Simulation summary

compound, space group, case, theory, electronic density of states near the Fermi level (within about 0.4 eV) [states/eV per atom]
Zr2N2Te, P-3m1, "Nb substituting for Zr, 1 in 12", r²SCAN, 0.142
Mg5In2Ga, No. 12, "Mg_i^{×}, 32 atoms per supercell", r²SCAN+SOC, 0.326
L12 TiPt3, Pm-3m, "As substituting for Pt, 1 in 24", optB86b-vdW, 0.899
ScAl2Si, I-4m2, "neutral Al vacancy (site 2 of 2), 36-atom cell", HSE, 0.343
TiPtCuAl, F-43m, -, vdW-DF3-opt1, 0.448
Pt2Si, No. 157, "Zn_Pt (4-fold site), 1/18 substitution", GGA-PBEsol, 0.138
InGaAsSb, No. 99, -, DFT-LDA, 0.390
PdCu4, No. 12, "V_Pd^{×}, 30 atoms per supercell", r²SCAN, 0.304